Computed values

1. BiSbTe3 in Cc: GGA-PBE (remark: doubtful: the gap is so narrow that the bands may be inverted) mean electron effective mass 0.32 electron masses
2. InGa3N4 in Pm, monoclinic: GGA-PBE mean electron effective mass 0.10 electron masses
3. Sb2S3, ultrathin sheet: GGA-PBEsol mean electron effective mass 0.20 electron masses
4. Al7As3PSb3 in P1, triclinic: GGA-PBE (remark: doubtful) mean electron effective mass 0.34 electron masses